Simulation summary

r2SCAN+rVV10 gives bare Ag(111) following bromine adsorption, 6.9 × 10¹⁴ cm⁻² Br added (0.86 nm² cell) (remark: a rebuilt layer, which a real surface needn't reach; from a provisional projection) a mean ICOHP per Br–Ag bond, added Br with 3 Ag neighbours of -0.91 eV and a mean Br-Ag bond order (ICOBI) for added Br bonded to 3 Ag of 0.16.